DFT results

Within hybrid DFT (HSE06), a SrAg₂SiSe₄(011) slab (I222, orthorhombic) (terminated by a half-occupied layer of Sr, with Se beneath, from the bulk band edges) is found to have an electron affinity of 2.5 eV.